First-principles data

Task: estimate the HSEsol result for a 2D sheet of MgCd2Cl6 (C2/m, No. 12) (3-layer stack).
Answer: ionization energy 8.87 eV

Q: What does HISS+SOC give for the BiAs3Se6 (010) surface (P21/m, No. 11) (t_film = 7.7 Å)?
A: The ionization energy is 5.91 eV.